r²SCAN-D4//ωB97X-D3(BJ) predicts that electron-induced dipolar dissociation (DD) of an isolated AsBr molecule into As⁺ and Br⁻ (remark: not checked against measurements; an atom's spin-orbit lowering may be too small) has a thermochemical threshold energy at 0 K of 9.46 eV.

DFT (PBEsol) predicts that Cl at the coherent Ir(111)/Ru(0001) interface (areal solute density 1/0.77 nm⁻², commensurate 1:1 surface cells, θ = 0°, ε(Ru) = 0.5%, 0.5%) (remark: the same calculation in r2SCAN missed its lab check; an idealized interface, with no sites tried inside the Ru; the conductor would break within itself first) has a Rice-Wang change in the work of separation per solute atom (negative if embrittling) (solute on the Ru fracture surface) of -6.12 eV.

HSE06 on r²SCAN geometries predicts that an O atom (bonded to 2 In, 1 Ga and 1 Zn; 2.71 Å from the defect) at an O vacancy holding one H (charge -1; as H on metal; the missing O was bonded to 1 In, 1 Ga and 1 Zn; nearest metals Zn at 2.0 Å, In at 2.1 Å, Ga at 2.2 Å, Ga at 2.6 Å and Ga at 2.9 Å) in amorphous InGaZnO₄ (a-InGaZnO₄) (remark: such values missed their lab check; a learned potential made the glass; it may ionize in a larger cell; metals trap two of the electrons, and in HSE06 such forms are almost never as stable as charge +1) has a quadrupole coupling C_Q of ¹⁷O of -1.88 MHz.

HISS predicts that Si on Ga's site next to a vacancy of N in wurtzite GaN (space group P63mc) (net spin 1 μB at charge +3 and 0 μB at charge +2, in a metastable form at charge +3) (remark: one charge is never the lowest (negative U); the pair isn't bound at some charges; such barriers missed their lab check, and real ones can be far lower) has a classical capture barrier from the configuration-coordinate curves (electron capture at charge +3) of 1.76 eV, a Marcus capture barrier (electron capture at charge +3) of 1.56 eV, a classical capture barrier from the configuration-coordinate curves (hole capture at charge +2) of 0.05 eV and a Marcus capture barrier (hole capture at charge +2) of 0.05 eV.

DFT (r2SCAN) predicts that C_Si at the (110) twin boundary of MnP-type NiSi (on the Si site under the strongest compression, 1 solute/0.68 nm²) (remark: not checked against measurements; the solute relaxes over 1 Å off that site) has a segregation energy from a substitutional site in bulk NiSi (negative if bound) of -0.52 eV.

optB88-vdW//rev-vdW-DF2 gives CF3 adsorbed on Pt(111) (remark: the same calculation in rev-vdW-DF2 missed its lab check) a formation energy (against HF(g), CH4(g) and H2(g)) of 1.90 eV.

HSE06 on r²SCAN geometries predicts that a Zn atom (neighbours O at 1.89, 1.95 and 1.99 Å; nearest metal Zn at 2.58 Å; 1.8 Å from the defect) with the most spin in its sphere at an O vacancy (charge +1; the missing O was bonded to 3 In and 2 Zn; nearest metals Zn at 1.8 Å, In at 2.2 Å, In at 2.4 Å, Zn at 2.5 Å and In at 2.7 Å) in In-Zn-O in the amorphous phase (In:Zn at. ratio 1:2) (remark: not checked against measurements; a learned potential made the glass; it may ionize in a larger cell; the isotropic part lacks core polarization; this form is never the stable one in HSE06) has an isotropic ⁶⁷Zn hyperfine coupling of 213 MHz, a principal ⁶⁷Zn hyperfine value (smallest in size) of 204 MHz, a principal ⁶⁷Zn hyperfine value (middle in size) of 204 MHz and a principal ⁶⁷Zn hyperfine value (largest in size) of 230 MHz.

PBE0-D3(BJ)/SMD//B3LYP-D4 predicts that the oxidation of the Ge–Si bond in the SiGe cluster model Ge(SiH₃)(OH)₂-SiH₃ by HO₂⁻ in water (extra explicit H2O: 4, etchant: 1 mol/L, reaction type: multistep oxidation) (remark: this method missed its lab check) has a Gibbs energy of the reactant complex relative to the separated reactants (25 °C) of 0.0 kJ/mol, a Gibbs energy of the first transition state relative to the separated reactants (Si-O forms, 25 °C) of 22.5 kJ/mol, a Gibbs energy of the intermediate relative to the separated reactants (with the bond whole, 25 °C) of 10.5 kJ/mol, a Gibbs energy of the second transition state relative to the separated reactants (Ge-O forms, Ge-Si breaks, O-O breaks and H transfer, 25 °C) of 16.4 kJ/mol and a Gibbs energy of the product complex relative to the separated reactants (25 °C) of -445.2 kJ/mol.

r²SCAN+rVV10 predicts that ZrO₂ (polar orthorhombic Pca2₁) doped with Al on 6.25% of the cation sublattice and charge-balanced by vacancies on 1.56% of O sites ((001)-oriented film, ε = -3% (biaxial), one Zr₃₀Al₂O₆₃ special quasirandom structure, monodomain, x1 along the long cell axis, x3 along P referenced to fluorite) (remark: not checked against measurements) has an elastic constant C44 of 74 GPa, an elastic constant C55 of 79 GPa and an elastic constant C66 of 124 GPa.

rev-vdW-DF2//r²SCAN+rVV10 predicts that the reaction SiH2Cl2(g) → SiHCl2* + H* (dissociative adsorption) at two neighbouring atoms of a step's edge (bare Si and bare Si) on otherwise H-passivated Si(001)-2×1 surface with non-rebonded SB steps (4.73 nm² surface cell) (remark: r2SCAN+rVV10 missed its lab check on barriers; a spin crossing wasn't calculated) has an activation barrier (from the adsorbed state) of 0.09 eV, a transition-state energy (relative to the separated reactants) of -0.27 eV, a reverse barrier of 2.13 eV and an overall barrier (largest rise from any state to a later one) of 0.09 eV.

scalar-relativistic r²SCAN predicts that an isolated system of one neutral argon atom and one neutral palladium atom (lowest-lying state found, measured from the free-atom dissociation limit) (remark: not checked against measurements) has an interaction energy (0.25 Å apart) of 8759.7 eV, an interaction energy (0.3 Å apart) of 5835.7 eV, an interaction energy (0.35 Å apart) of 4013.2 eV, an interaction energy (0.4 Å apart) of 2794.2 eV, an interaction energy (0.45 Å apart) of 2009.1 eV and an interaction energy (0.5 Å apart) of 1483.9 eV.

ωB97X-D3(BJ) predicts that the product complex of the gas-phase reaction RuCp2 + SiF(OSiH3)3 → RuCpF + Si(OSiH3)3(cyclo[CHCHCHCHCH]) (singlet; second reactant: a molecular model of a fluoride; surface modeled: silica) has a Ru-C distance (bond that the reaction breaks) of 2.15 Å, a Ru-C Mayer bond order (bond that the reaction breaks) of 2.29, a Si-F distance (bond that the reaction breaks) of 2.21 Å, a Si-F Mayer bond order (bond that the reaction breaks) of 0.20, a Ru-F distance (bond that the reaction forms) of 2.07 Å and a Ru-F Mayer bond order (bond that the reaction forms) of 0.33.

r²SCAN+rVV10 gives a substrate-free Hf₀.₅Zr₀.₅O₂ film 3 cation layers thick, cut parallel to the (111) plane of the monoclinic P21/c crystal (hafnium planes alternating with zirconium planes, each surface having 4 oxygen atom(s) per 49 Å² cell replaced with 2 fluorine atoms apiece) (remark: not checked against measurements) a mean bond length in cation layer 1 (counted from the surface, mean of both faces) of 2.093 Å and a mean bond length in cation layer 2 (counted from the surface, mean of both faces) of 2.135 Å.

detailed balance with unit sticking on optB88-vdW//rev-vdW-DF2 gives Co(EtCp)2 adsorbed on Si-terminated CoSi2(111) (remark: the same calculation in rev-vdW-DF2 missed its lab check on binding energies) a log10 of the desorption rate constant in s⁻¹ (200 °C) of -0.1, a log10 of the desorption rate constant in s⁻¹ (300 °C) of 3.3 and a log10 of the desorption rate constant in s⁻¹ (400 °C) of 5.6.

HSE06 ΔSCF on r²SCAN geometries gives the Li_Ga defect in zinc-blende gallium(III) arsenide (space group #216) (charge -2, atom: Ga with 4 As at 2.40 to 2.48 Å, 4.0 Å from the defect) (remark: such values missed their lab check, which had only other elements; one k-point can split like atoms by about 0.3 eV) a core-level Ga 2p binding-energy shift (relative to the perfect crystal) of -0.56 eV.

r²SCAN+rVV10 predicts that the reaction H(g) + H* → H2(g) (abstraction by a radical) at a surface C atom on H-covered diamond(111) (0.88 nm² surface cell) (remark: this method missed its lab check on barriers) has an activation barrier (from the adsorbed state) of 0.08 eV, a transition-state energy (relative to the separated reactants) of -0.05 eV, a reverse barrier (from the adsorbed products) of 0.29 eV and an overall barrier (largest rise from any state to a later one, desorption included) of 0.08 eV.

CCSD(T)//ωB97X-D3(BJ) gives the gas-phase dissociative electron attachment e⁻ + PCl2(NEtMe) → PCl(NEtMe) + Cl⁻ (remark: not checked against measurements) a thermochemical threshold energy at 0 K of -0.04 eV.

rev-vdW-DF2//r²SCAN+rVV10 gives atomic F adsorbed on Ge(100)-(2×1), with one Cl on each dimer atom (coverage 0.78 per nm²) (remark: not checked against measurements; a bond of the surface opens) an adsorption energy (negative if bound) of -3.46 eV and an adsorption energy (against half a free F2 molecule) of -2.28 eV.

transition-state theory on rev-vdW-DF2//r²SCAN+rVV10 predicts that the reaction [C4H7O]* + HfCp(NMe2)3 → NMe2* + [C4H7O]Hf(C5H5)(NMe2)2* (HfCp(NMe2)3 = (cyclopentadienyl)tris(dimethylamido)hafnium) at a full inhibitor layer of butanal (bound by butanal → C4H7O* + ½ H2; 4.0 per nm²) on clean (110) surface of tungsten (supercell area 1.48 nm², p_gas = 10 Pa) (remark: not checked against measurements; from a constrained structure, not a true saddle; with estimated vibrations) has a log10 of the rate constant of the reaction from the adsorbed state in s⁻¹ (250 °C) of -35.1.

rev-vdW-DF2 gives the bond scission of adsorbed CH₂CHCHCH that gives CHCHCHCH* and H* on ruthenium (0001) (remark: not checked against measurements) a reaction energy (each species adsorbed separately) of -0.45 eV.

PBE0-D3(BJ)//ωB97X-D3(BJ) gives the gas-phase silylation reaction WBr₅ + Si₂H₆ → W(SiH₃)Br₄ + SiH₃Br (remark: not checked against measurements; strong spin-orbit coupling is left out) a reaction enthalpy at 298 K of -14.0 kJ/mol.

r²SCAN+rVV10 predicts that C at the Rh(111)/bilayer graphene coincidence interface (solute coverage of one atom per 0.81 nm², surface unit cells matched 13:16, relative rotation 13.9°, -1.6% and -1.6% strain on graphene) (remark: not checked against measurements; an idealized interface, with no sites tried inside the graphene) has a segregation energy from an interstitial site in bulk Rh (negative if bound) (most stable site) of -0.46 eV.

r²SCAN+rVV10 predicts that a vacancy of S beside a vacancy of S across the layer in free-standing monolayer GeS (puckered) has a most stable charge with Fermi level in mid gap of 0.00 e.

DFT (PBEsol) predicts that the Ga_C defect in 3C-silicon carbide (+2 charge state with 3 unpaired e⁻) (remark: its small supercell probably lowers the symmetry; from a small supercell, whose images affect the defect strongly) has an on-site force constant of Ga (in any direction) of 14.8 eV/Å².

PBEsol on r²SCAN+rVV10 geometries predicts that a free-standing (101) film of 5 cation layers cut from tetragonal (P42/nmc) ZrO2 (indexed on a 3.6 × 3.6 × 5.2 Å cell, with 2 × (O replaced by NH) on each face per 45 Å² cell) (remark: not checked against measurements; sensitive to the arrangement of H) has a magnitude of the difference between its faces' vacuum levels of 0.00 eV.

ωB97X-D3(BJ) predicts that the reactant complex of the gas-phase protolysis GaF3 + CH3OH → Ga(CH3O)F2 + HF (singlet) has an entropy at 298 K and 1 bar relative to the separated reactants of -134.7 J/(mol K) and a total Hirshfeld charge on the first reactant's atoms of -0.32 e.

RPBE-D3//r²SCAN+rVV10 gives HNMe2 adsorbed on amorphous SiO2 with 2.1 OSiMe3 and 2.1 OH per nm² (undissociated, 0.69 molecules/nm²) (remark: not checked against measurements; distant slab atoms move, so it may depend on the cell's size; one small patch, and a learned potential made the glass; the surface is metastable, as it has a lower form) an adsorption energy (negative if bound) of -0.83 eV.

PBE0-D3(BJ) gives the gas-phase reaction Ir(MeCp)(chd) + HF → IrF(chd) + MeCpH (chd: 1,3-cyclohexadiene) (remark: not checked against measurements; the saddle lies below the separated products; the barrier from the reactants' complex may be much higher) an activation enthalpy at 298 K (one step, from separated reactants) of 126.7 kJ/mol and an activation entropy at 298 K and 1 bar (one step, from separated reactants) of -137 J/(mol K).

r²SCAN+rVV10 gives the reaction PH3(g) → PH2* + H* (dissociative adsorption; PH2 goes to the Ga atom and H to the P atom) at the two atoms of one dimer (bare Ga and bare P) on clean GaP(001) with the (2×4) mixed-dimer reconstruction (2.36 nm² surface cell) a P-Ga distance at the transition state (a bond that the reaction forms) of 2.40 Å, a H-P distance at the transition state (a bond that the reaction forms) of 1.79 Å, a P-H distance at the transition state (a bond that the reaction breaks) of 1.67 Å and a lower bound on the transition state's imaginary frequency of 952 cm-1.

r²SCAN-D4/SMD//B3LYP-D4 with 12 explicit outer waters predicts that the loss of H⁺ from the monoanion HS₂O₃⁻ to form the dianion S₂O₃²⁻ in water (ligand, in any protonation state: thiosulfate) (remark: the method's mean absolute error on like measurements is 2.0 log units; a structure keeps a stray imaginary mode) has a pKa at 25 °C of 1.4.

hybrid DFT (HSE06) gives interstitial copper (Cuᵢ) diffusion in monoclinic hafnia (space group #14) (path: the lowest for long-range travel, charge +2) (remark: not checked against measurements) a migration barrier of 3.12 eV.

optB88-vdW//rev-vdW-DF2 predicts that the bond scission of adsorbed CH₃C(CH)OH that gives CH₃C(CH)O* and H* on iridium (111) (remark: not checked against measurements) has a reaction energy (each species adsorbed separately) of -0.59 eV.